Simulation summary

1. SiO2(101) (α-cristobalite, 4.9 single silanols/nm²), band of the O-H stretch of weakly hydrogen-bonded OH bonded to Si (the higher in wavenumber of 2 such; 2 modes per cell) at the reacting site before the step O-SiMe3* + Al2Me6 → O-Al2Me5* + SiMe4 (earlier: SiMe3(NMe2) binds at O-H and loses NMe2 as HNMe2), cell area 1.6 nm²: r²SCAN+rVV10 (remark: such values missed their lab check in r2SCAN+rVV10; rough for a hydrogen-bonded group) anharmonicity-corrected wavenumber (Morse model) 3557 cm⁻¹
2. the reaction Cu(cyclo[CH2CH2CHCHCH2CHCHCH])* → Cu* + cyclo[CH2CH2CHCHCH2CHCHCH]* on Al/Cu-terminated η2-CuAl(001) (axes b < c < a): optB88-vdW//rev-vdW-DF2 (remark: the same calculation in rev-vdW-DF2 missed its lab check; the saddle has no imaginary mode on a rigid slab) activation barrier relative to the adsorbed reactant 0.16 eV
3. fluorinated α-Al2O3(0001), θ(F) = 15.3 nm⁻², ligand transfer F* + TaCl5 → Cl* + TaFCl4, which hands Cl to a top Al atom (originally bonded to 3 O and 3 F), 1.37 nm² surface cell: ωB97M-V//r²SCAN+rVV10 (remark: r2SCAN+rVV10 missed its lab check on barriers; a lower path may exist; a surface atom is also pulled from its site) activation barrier relative to the adsorbed state 2.16 eV, energy of the TS referenced to the separated reactants 1.75 eV, reverse activation energy from an intermediate 0.30 eV
4. the reaction Al(acac)Cl2* → Al(acac)Cl* + Cl* on Al/Cu-terminated θ-CuAl2(101), acac: acetylacetonate: rev-vdW-DF2 (remark: this method missed its lab check; no saddle, as the path falls straight to the products; the top lies below the separated reactants or products) energy of the highest point on the proposed path relative to the adsorbed reactant -0.01 eV, E_max of the proposed path vs. gas-phase reactant -1.11 eV